When C<sub>12</sub>H<sub>18</sub>Cl<sub>2</sub>N<sub>2</sub>O<sub>2</sub> [P-1] is calculated with r2SCAN+rVV10, the energy of formation is -0.3 eV/atom. When KRh(SeO4)2 [R-3] is calculated with DFT (r2SCAN), the distance to the next valence band is 0.31 eV. We ran DFT (r2SCAN) on La3Zn4In2 [C2/m] and found that its volume is 25 Å³/atom. When Fe<sub>2</sub>SbI<sub>8</sub> [Cm] is calculated with r2SCAN+U+rVV10, the field gradient Vzz (Sb) is 2.33 ×10²¹ V/m², the field gradient's asymmetry (Sb) is 0.82, the quadrupole coupling size (Sb) is 30.5 MHz and the highest NQR line (Sb) is 8.32 MHz. We ran DFT (r2SCAN) on Zn<sub>4</sub>CuPd<sub>5</sub> [P4/mmm] and found that its electrons per atom (filled shells, Pd 4d) is 9.6, its band centre from the Fermi level (filled shells, Pd 4d) is -3.30 eV, its electrons per atom (filled shells, Cu 3d) is 9.8, its band centre from the Fermi level (filled shells, Cu 3d) is -2.29 eV, its electrons per atom (filled shells, Zn 3d) is 10 and its band centre from the Fermi level (filled shells, Zn 3d) is -7.50 eV. When C<sub>9</sub>H<sub>13</sub>NO<sub>3</sub> [P2<sub>1</sub>] is calculated with r2SCAN+rVV10, the mean electron mass is 6.80 m_e. We ran DFT (r2SCAN) on Ga<sub>2</sub>RuLa<sub>5</sub> [Pbam] and found that its states at the Fermi level per eV per atom of its element (La 5d) is 0.84, its states at the Fermi level per eV per atom of its element (La 4f) is 0.083, its states at the Fermi level per eV per atom of its element (Ru 4d) is 0.27, its states at the Fermi level per eV per atom of its element (Ga 4s) is 0.011 and its states at the Fermi level per eV per atom of its element (Ga 4p) is 0.65. When Sn<sub>3</sub>Ti<sub>4</sub>Hf<sub>2</sub>N<sub>3</sub> [C2/c] is calculated with DFT (r2SCAN), the mean Bader basin volume (Hf) is 13.5 Å³, the mean Bader basin volume (Ti) is 10.3 Å³, the mean Bader basin volume (Sn) is 25.5 Å³ and the mean Bader basin volume (N) is 12.2 Å³. We ran DFT (r2SCAN) on GaPd<sub>2</sub>Ca<sub>2</sub> [C2/c] and found that its plasma frequency is 2.76 eV, its rms Fermi velocity is 5.26 ×10⁵ m/s, its resistivity times mean free path is 36.9 ×10⁻¹⁶ Ω m², its lowest plasma frequency is 2.21 eV, its highest plasma frequency is 3.60 eV and its resistivity times mean free path along best axis is 23.7 ×10⁻¹⁶ Ω m². When ZnIr<sub>2</sub> [C2/m] is calculated with hybrid DFT (HSE06), the calculated band gap is 0.0 eV. When BaLa2F8 [C2/m] is calculated with DFT (r2SCAN), the energy above hull is 39 meV/atom, the cohesive energy is 5.93 eV/atom and the density is 5.35 g/cm³. When Sn<sub>7</sub>Co<sub>2</sub>La<sub>3</sub> [Cmmm] is calculated with DFT (r2SCAN), the resistivity times mean free path along worst axis is 54.9 ×10⁻¹⁶ Ω m² and the spin polarisation of current is 23 %. When SnCu<sub>3</sub>Pd<sub>4</sub> [P4/mmm] is calculated with DFT (r2SCAN), the mean interband ε2 from 800 to 2500 nm is 34. We ran DFT (r2SCAN) on CeNa<sub>5</sub>O<sub>5</sub> [C2/m] and found that its net moment is 0.1 μB/atom. When Ni8Sn [I4/mmm] is calculated with DFT (r2SCAN), the net spin moment (with spin-orbit coupling) is 3.50 μB per formula unit. When TiNpScO<sub>6</sub> [P4<sub>2</sub>nm] is calculated with DFT (r2SCAN), the sizes of spin moments (with spin-orbit coupling, Np) is 1.69 μB and the net spin moment (with spin-orbit coupling) is 1.89 μB per formula unit. When CdCaSrAsP [Cmc2<sub>1</sub>] is calculated with r2SCAN+rVV10, the energy of formation is -1.1 eV/atom. We ran DFT (r2SCAN) on Al<sub>2</sub>NiTi<sub>3</sub>N [Fd-3m] and found that its bulk modulus is 177 GPa. We ran DFT (r2SCAN) on CuNb4S8 [P63/mmc] and found that its reflectance (450 nm) is 39 %, its reflectance (550 nm) is 33 %, its reflectance (633 nm) is 29 % and its reflectance (650 nm) is 28 %. When YHf4Zn5 [P4/mmm] is calculated with DFT (r2SCAN), the nearest neighbours (Hf–Zn) is 2.82 Å and the nearest neighbours (Y–Zn) is 3.06 Å. When PbS2 [I4/mcm] is calculated with DFT (r2SCAN), the bulk modulus is 58 GPa. We ran DFT (r2SCAN) on Ga<sub>3</sub>CuP<sub>2</sub>Se<sub>2</sub> [P-4m2] and found that its mean electron mass is 0.14 m_e. We ran DFT (r2SCAN) on AlHf<sub>2</sub> [P6<sub>3</sub>/mmc] and found that its volume is 20 Å³/atom. When CrPtGdO<sub>6</sub> [P-31c] is calculated with DFT (r2SCAN), the net moment is 0.9 μB/atom. When PuTh<sub>3</sub>O<sub>8</sub> [R-3m] is calculated with DFT (r2SCAN), the mean electron mass is 9.30 m_e. When Ca2CuTaO6 [P21/m] is calculated with DFT (r2SCAN), the states at Fermi level with spin-orbit coupling is 0.05 per eV per atom and the cohesive energy with spin-orbit coupling is 5.86 eV/atom. When YGeSe [I4/mmm] is calculated with DFT (r2SCAN), the states at the Fermi level per eV per atom of its element (Y 4d) is 0.38, the states at the Fermi level per eV per atom of its element (Ge 4s) is 0.035, the states at the Fermi level per eV per atom of its element (Ge 4p) is 0.48 and the states at the Fermi level per eV per atom of its element (Se 4p) is 0.078. We ran DFT (r2SCAN) on Pt<sub>6</sub>Pd<sub>2</sub>Ni [C2/m] and found that its site moments (Ni) is 1.17 μB and its site moments (Pd) is 0.19 μB. When VTl<sub>2</sub>RbCl<sub>6</sub> [R-3] is calculated with r2SCAN+U+rVV10, the magnetisation is 0.080 T. We ran DFT (r2SCAN) on Ba3YIn2O6 [P-3m1] and found that its permittivity at 633 nm (ε1) is 4.4 and its permittivity at 633 nm (ε2) is 0.90. When Cd<sub>3</sub>PAt<sub>3</sub> [Pm] is calculated with r2SCAN+rVV10, the energy of formation is -0.4 eV/atom. We ran DFT (r2SCAN) on AuPt<sub>2</sub>Ca<sub>2</sub> [C2/c] and found that its absorption of a small sphere in water (400 to 700 nm) is 18 μm²/μm³ and its absorption of a small sphere in water (700 to 1350 nm) is 7.1 μm²/μm³.